First-principles data

zinc-blende SiGe, complex formed by Si-site P and Ge-site P, ordered alloy, q = 0, C3v
functional: r2SCAN
mean distance from P to 3 Si neighbours for the defect's P nearest to Si, 64-site cell, one k-point: 2.261 Å
mean distance from P to 3 Ge neighbours for the defect's P nearest to Ge, 64-site cell, one k-point: 2.354 Å
total spin magnetic moment: 0 Bohr magnetons